Computed values

| formula | system | theory | remark | result |
|---|---|---|---|---|
| isolated slab of 6 cation layers cleaved from bulk rutile SnO2 (P42/mnm) along the (110) plane | 2×1 cell, bare, doped with 2 Al for Sn and 1 O vacancy per 43 Å² cell, dopants in the outermost cation layer | r²SCAN on r²SCAN+rVV10 geometries | not checked against measurements | solution energy (taking up corundum and giving off rutile SnO2) 0.770 eV per Al; change on doping in the vacuum-level step (face near the dopants minus far face) 0.05 eV |
| M-phase (P21/c) ZrO2 (111) film with 6 layers of metal ions and vacuum on both sides | bare, doped with 2 Al for Zr and 1 O vacancy per 49 Å² cell, dopants in the outermost cation layer | one-shot HSE06 on r²SCAN+rVV10 orbitals and geometries | not checked against measurements | solution energy (taking up corundum and giving off monoclinic ZrO2) 0.596 eV per Al |